Laves phase Bi2Cs by RPBE => cell volume per atom 41.9 Å^3/atom